Calculated properties

Task: estimate the DFT (r2SCAN) result for the (11-1) BaW$_2$O$_6$ surface (C2/m).
Answer: E$_{vac}$ − E$_{VBM}$ 4.87 eV

Task: estimate the r2SCAN+rVV10 result for the (121) surface of YVO3 (Pnma).
Answer: E$_{vac}$ − E$_{VBM}$ 3.95 eV

Task: estimate the r2SCAN+rVV10 result for a (111) slab of kieserite (MgSO$_4$·H$_2$O).
Answer: E$_{vac}$ − E$_{VBM}$ 7.25 eV

Task: estimate the DFT (r2SCAN) result for the (10-1) BaN$_2$ surface (C2/c).
Answer: E$_{vac}$ − E$_{VBM}$ 1.62 eV

Task: estimate the r2SCAN+U result for the (131) Li$_5$Ni$_2$Fe$_5$O$_{12}$ surface (P2/m).
Answer: E$_{vac}$ − E$_{VBM}$ 5.01 eV

Task: estimate the DFT (r2SCAN) result for the (0001) Cu$_2$TcI$_6$ surface (R-3).
Answer: E$_{vac}$ − E$_{VBM}$ 5.63 eV

Q: What does r2SCAN+rVV10 give for the (11-1) Na$_2$H$_2$P$_2$O$_7$·6H$_2$O surface (C2/c)?
A: The E$_{vac}$ − E$_{VBM}$ is 7.43 eV.

Q: What does DFT (r2SCAN) give for the (102) LiZn$_2$GaSe$_4$ surface (I-42m)?
A: The E$_{vac}$ − E$_{VBM}$ is 5.99 eV.

Task: estimate the DFT (r2SCAN) result for the (100) Cu$_4$SnS$_4$ surface (Pnma).
Answer: E$_{vac}$ − E$_{VBM}$ 4.76 eV

Task: estimate the DFT (r2SCAN) result for the (102) BaSrCu$_2$O$_4$ surface (P4/mmm).
Answer: E$_{vac}$ − E$_{VBM}$ 4.33 eV

Task: estimate the DFT (r2SCAN) result for the (0001) SrAl$_2$Sb$_2$O$_7$ surface (R32).
Answer: E$_{vac}$ − E$_{VBM}$ 5.00 eV

Task: estimate the r2SCAN+rVV10 result for the (100) Cd$_2$Pb$_2$Sb$_3$P surface (C2).
Answer: E$_{vac}$ − E$_{VBM}$ 4.59 eV

Q: What does r2SCAN+rVV10 give for the (110) Ga$_2$SiSe surface (I-42d)?
A: The E$_{vac}$ − E$_{VBM}$ is 5.22 eV.

When HgS (phase not stated) is measured, the ionisation energy is 5.9 eV (photoelectric threshold).
Q: What does DFT (PBEsol) give for the (21-30) surface of wurtzite HgS (P63mc)?
A: The E$_{vac}$ − E$_{VBM}$ is 5.37 eV.

Task: estimate the DFT (r2SCAN) result for the (001) Ho$_2$O$_2$Te surface (I4/mmm) (remark: 4f levels left out).
Answer: E$_{vac}$ − E$_{VBM}$ 6.13 eV

Task: estimate the DFT (r2SCAN) result for the (100) RbUO$_3$ surface (Pm-3m).
Answer: E$_{vac}$ − E$_{VBM}$ 2.44 eV

Task: estimate the DFT (r2SCAN) result for the (11-20) Ba$_2$LaFe$_3$O$_9$ surface (P-3m1).
Answer: E$_{vac}$ − E$_{VBM}$ 5.40 eV

Q: What does r2SCAN+rVV10 give for the (010) surface of CaSO4·2H2O (C2/c)?
A: The E$_{vac}$ − E$_{VBM}$ is 7.00 eV.

Q: What does DFT (r2SCAN) give for the (010) Sr$_8$Bi$_4$O$_{17}$ surface (Cm)?
A: The E$_{vac}$ − E$_{VBM}$ is 3.28 eV.

Task: estimate the DFT (r2SCAN) result for the (010) Cu$_2$MnGeS$_4$ surface (Pmn2$_1$).
Answer: E$_{vac}$ − E$_{VBM}$ 5.30 eV

Q: What does DFT (r2SCAN) give for the (100) Cu$_2$CdGeTe$_2$S$_2$ surface (C2)?
A: The E$_{vac}$ − E$_{VBM}$ is 4.89 eV.

Task: estimate the DFT (r2SCAN) result for the (11-20) surface of PbMgO3 (R3c).
Answer: E$_{vac}$ − E$_{VBM}$ 7.22 eV

Task: estimate the DFT (r2SCAN) result for the (100) KTl$_2$ScF$_6$ surface (Fm-3m).
Answer: E$_{vac}$ − E$_{VBM}$ 7.10 eV

Task: estimate the DFT (r2SCAN) result for the (100) TlAgTe surface (Pnma).
Answer: E$_{vac}$ − E$_{VBM}$ 4.31 eV